Calculated properties

r²SCAN+rVV10//rev-vdW-DF2 run on reaction Mo((CH3)3CN)2(N(CH3)2)2* → Mo((CH3)3CN)2(N(CH3)2)* + N(CH3)2* on Mo(110) precovered with 1.1 (CH3)3CN per nm², surface cell area 1.75 nm² (remark: the same calculation in rev-vdW-DF2 missed its lab check on clean surfaces' barriers; the barrier may be far too high, as the top wasn't joined to the reactant; no saddle, as the path falls straight to the products) finished: E_max of the proposed path vs. gas-phase reactant = -4.41 eV